crystal, case, functional, remark, principal ¹⁷O hyperfine value (smallest in size) [MHz], principal ¹⁷O hyperfine value (middle in size) [MHz], principal ¹⁷O hyperfine value (largest in size) [MHz], core-polarization part of the isotropic ¹⁷O hyperfine coupling [MHz]
sapphire (Al₂O₃), "H-H pair (Hᵢ–Hᵢ), charge +1, spin 1/2, about C1 symmetry, nucleus: O with 4 Al at 1.87 to 2.01 Å and 1 H at 1.94 Å, 1.94 Å from the atom with the most spin", HSE06, this charge is never the stable one, -22.6, -22.7, -53.3, 7.74